Simulation summary

r²SCAN run on tetragonal SnRhNiLaSb in P4/nmm, #129 finished: field gradient Vzz (Sb) = -17.9 ×10²¹ V/m², field gradient's asymmetry (Sb) = 0.00, quadrupole coupling size (Sb) = 235 MHz, highest NQR line (Sb) = 70.5 MHz
r²SCAN run on monoclinic BiRuSc4 in C2/c, #15 finished: electrons per atom (filled shells, Bi 6p) = 4.1, band centre from the Fermi level (filled shells, Bi 6p) = -3.14 eV
r²SCAN run on monoclinic ThAsO4Br in C2/m, #12 finished: energy above hull = 0.0 meV/atom, cohesive energy = 5.51 eV/atom, density = 6.06 g/cm³, formation energy with spin-orbit coupling = -2.434 eV/atom
HSE06 run on tetragonal Cu2Cs3F7 in I4/mmm, #139 finished: calculated band gap = 3.0 eV